Simulation summary

monoclinic Y₂C₃N₆ (C2/m), +2.4% isotropic strain within the (001) plane | SCAN | effective mass of electrons 0.79 m_0
triclinic C₈H₂₆Al₂N₄ (P-1) | rVV10 (remark: doubtful: the cell isn't fully relaxed) | effective mass of electrons 1.15 m_0
tetragonal Pb₂SnZrO₆ (P4/mmm) | PBEsol | effective mass of electrons 0.28 m_0
monoclinic RbLiH₂Br₂Cl₂ (C2) | PBEsol | effective mass of electrons 0.41 m_0
LaLuCu2O4 (P-3m1) | SCAN | effective mass of electrons 0.78 m_0
triclinic selenium monosulfide (SeS) (P1), at 3 GPa | HSE06+D3 | effective mass of electrons 0.71 m_0
orthorhombic nitrous oxide (N₂O) (Pnma), +3.38% [001]/[100] shear strain | GLLB-SC (remark: doubtful: the result may have an error that comes from the set-up or the analysis) | effective mass of electrons 6.16 m_0
monoclinic AgZnGaS₃ (Cm), -2% isotropic strain within the (001) plane | mBJ | effective mass of electrons 0.27 m_0
hexagonal tungsten disulfide (WS₂) (P-6m2), at 3 GPa | HSEsol | effective mass of electrons 0.51 m_0
pyrite-type platinum pernitride, -0.5% isotropic strain within the (111) plane | r2SCAN | effective mass of electrons 0.58 m_0
rhombohedral Fr₃K₂AgSbP (R3m) | r2SCAN | effective mass of electrons 0.18 m_0
chloranil (C₆Cl₄O₂), at 4.5 GPa | vdW-DF-C09 | effective mass of electrons 1.66 m_0